{"formula": "bond scission of adsorbed HCOO that gives CO2* and H* on ruthenium (10-15)", "xc": "r²SCAN+rVV10//rev-vdW-DF2", "remark": "not checked against measurements", "ΔEr (each adsorbed species calculated separately) [eV]": -0.01}
{"formula": "the reaction CHCCHCHCC* + O* → CCCHCHCC* + OH* on Mo(110)", "xc": "r²SCAN+rVV10//rev-vdW-DF2", "remark": "not checked against measurements", "ΔEr (each adsorbed species calculated separately) [eV]": 1.17}